TiCd intermetallic (P4/nmm, No. 129)
functional: PBEsol+DMFT
max. long-lived d moment (PM state): 0.117 μB
instantaneous d-shell moment (maximum over sites): 1.704 μB
quasiparticle mass renormalisation: 1.208

ordered Sc2MnFeSi1.5Ge0.5 (Pm, No. 6), superlattice, 4/4 stacking
functional: PBEsol+DMFT
max. long-lived d moment (PM state): 2.924 μB
instantaneous d-shell moment (maximum over sites): 3.251 μB

Mn2FeIr2CoAlGa (P-4m2), 2 + 2 superlattice
functional: PBEsol+DMFT
max. long-lived d moment (PM state): 3.450 μB
instantaneous d-shell moment (maximum over sites): 3.640 μB

CsCl-type cobalt aluminide
functional: PBEsol+DMFT
max. long-lived d moment (PM state): 0.133 μB
instantaneous d-shell moment (maximum over sites): 1.314 μB
quasiparticle mass renormalisation: 1.385

Pd4NiCu3 (P4/mmm)
functional: PBEsol+DMFT
max. long-lived d moment (PM state): 0.903 μB
instantaneous d-shell moment (maximum over sites): 1.057 μB

CoAuCuIn intermetallic (P4_2/mmc, No. 131)
functional: PBEsol+DMFT
remark: not the ground state
max. long-lived d moment (PM state): 0.631 μB
instantaneous d-shell moment (maximum over sites): 1.514 μB
quasiparticle mass renormalisation: 1.981

YNiCuCd intermetallic (R3m, No. 160)
functional: PBEsol+DMFT
max. long-lived d moment (PM state): 0.072 μB
instantaneous d-shell moment (maximum over sites): 0.953 μB
quasiparticle mass renormalisation: 1.145

magnesium manganese selenide MgMnSe2 (P4/nmm, No. 129), superlattice, 2/2 stacking
functional: PBEsol+DMFT
remark: not the ground state
max. long-lived d moment (PM state): 4.816 μB
instantaneous d-shell moment (maximum over sites): 4.835 μB

manganese zinc molybdenum oxide MnZnMo2O8 (P2, No. 3), superlattice, 1/1 stacking
functional: PBEsol+DMFT
max. long-lived d moment (PM state): 4.723 μB
instantaneous d-shell moment (maximum over sites): 4.754 μB

MoIrCo2 intermetallic (Ama2, No. 40)
functional: PBEsol+DMFT
max. long-lived d moment (PM state): 0.391 μB
instantaneous d-shell moment (maximum over sites): 1.772 μB
quasiparticle mass renormalisation: 1.536

iridium ruthenium oxide IrRuO4 (P2_1/c, No. 14), superlattice, 1/1 stacking
functional: PBEsol+DMFT
max. long-lived d moment (PM state): 0.418 μB
instantaneous d-shell moment (maximum over sites): 1.594 μB
quasiparticle mass renormalisation: 1.249

CoNiInSb (Pmn21)
functional: PBEsol+DMFT
max. long-lived d moment (PM state): 0.201 μB
instantaneous d-shell moment (maximum over sites): 1.398 μB
quasiparticle mass renormalisation: 1.372

cobalt nickel silicide CoNiSi (Pnma, No. 62)
functional: PBEsol+DMFT
max. long-lived d moment (PM state): 0.258 μB
instantaneous d-shell moment (maximum over sites): 1.384 μB
quasiparticle mass renormalisation: 1.474

Os2MnCoSn8 (P422), 1 + 1 superlattice
functional: PBEsol+DMFT
max. long-lived d moment (PM state): 2.985 μB
instantaneous d-shell moment (maximum over sites): 3.236 μB

molybdenum ruthenium silicide MoRuSi (P-6m2, No. 187)
functional: PBEsol+DMFT
max. long-lived d moment (PM state): 0.073 μB
instantaneous d-shell moment (maximum over sites): 1.772 μB
quasiparticle mass renormalisation: 1.128

Ru3Co2Ni intermetallic (P3m1, No. 156)
functional: PBEsol+DMFT
max. long-lived d moment (PM state): 0.967 μB
instantaneous d-shell moment (maximum over sites): 1.687 μB
quasiparticle mass renormalisation: 2.065

Ti2GaC (R3m)
functional: PBEsol+DMFT
max. long-lived d moment (PM state): 0.075 μB
instantaneous d-shell moment (maximum over sites): 1.562 μB
quasiparticle mass renormalisation: 1.099

rhodium bismuth sulfide RhBiS (P2_13, No. 198)
functional: PBEsol+DMFT
max. long-lived d moment (PM state): 0.000 μB
instantaneous d-shell moment (maximum over sites): 1.168 μB

NbPd4 (I4/m)
functional: PBEsol+DMFT
max. long-lived d moment (PM state): 0.170 μB
instantaneous d-shell moment (maximum over sites): 1.753 μB
quasiparticle mass renormalisation: 1.107

cesium nickel rhodium sulfide Cs2NiRhS4 (P2/c, No. 13), superlattice, 2/2 stacking
functional: PBEsol+DMFT
max. long-lived d moment (PM state): 0.670 μB
instantaneous d-shell moment (maximum over sites): 1.215 μB
quasiparticle mass renormalisation: 1.975

LaZrMn4 intermetallic (Pmma, No. 51), superlattice, 2/2 stacking
functional: PBEsol+DMFT
max. long-lived d moment (PM state): 2.295 μB
instantaneous d-shell moment (maximum over sites): 2.873 μB

ScTiGa intermetallic (P4/nmm, No. 129)
functional: PBEsol+DMFT
max. long-lived d moment (PM state): 0.367 μB
instantaneous d-shell moment (maximum over sites): 1.679 μB
quasiparticle mass renormalisation: 1.260

Mn2CoNi intermetallic (Cmmm, No. 65)
functional: PBEsol+DMFT
max. long-lived d moment (PM state): 1.481 μB
instantaneous d-shell moment (maximum over sites): 2.462 μB
quasiparticle mass renormalisation: 2.675

Mn2Fe4SiGe (P4/mmm), 2 + 2 superlattice
functional: PBEsol+DMFT
max. long-lived d moment (PM state): 2.331 μB
instantaneous d-shell moment (maximum over sites): 2.840 μB

Ti2WAl2Ga intermetallic (C2/m, No. 12)
functional: PBEsol+DMFT
max. long-lived d moment (PM state): 0.196 μB
instantaneous d-shell moment (maximum over sites): 1.607 μB
quasiparticle mass renormalisation: 1.175

Ta5Ru (Cmmm)
functional: PBEsol+DMFT
max. long-lived d moment (PM state): 0.031 μB
instantaneous d-shell moment (maximum over sites): 1.524 μB
quasiparticle mass renormalisation: 1.013

nickel tin antimonide Ni2SnSb (Amm2, No. 38)
functional: PBEsol+DMFT
max. long-lived d moment (PM state): 0.046 μB
instantaneous d-shell moment (maximum over sites): 0.961 μB
quasiparticle mass renormalisation: 1.224

V6GaIr intermetallic (Pm-3, No. 200), superlattice, 1/1 stacking
functional: PBEsol+DMFT
max. long-lived d moment (PM state): 0.208 μB
instantaneous d-shell moment (maximum over sites): 1.871 μB
quasiparticle mass renormalisation: 1.258

chromium manganese oxide CrMnO4 (Cmcm, No. 63)
functional: PBEsol+DMFT
remark: not the ground state
max. long-lived d moment (PM state): 4.629 μB
instantaneous d-shell moment (maximum over sites): 4.672 μB

Ti3Pt (Pm-3m)
functional: PBEsol+DMFT
max. long-lived d moment (PM state): 0.257 μB
instantaneous d-shell moment (maximum over sites): 1.654 μB
quasiparticle mass renormalisation: 1.243

PdNi2 intermetallic (P-3m1, No. 164)
functional: PBEsol+DMFT
max. long-lived d moment (PM state): 0.487 μB
instantaneous d-shell moment (maximum over sites): 1.050 μB
quasiparticle mass renormalisation: 2.779

manganese iron cobalt germanide MnFeCo2Ge2 (P2_1/c, No. 14), superlattice, 2/2 stacking
functional: PBEsol+DMFT
max. long-lived d moment (PM state): 3.240 μB
instantaneous d-shell moment (maximum over sites): 3.453 μB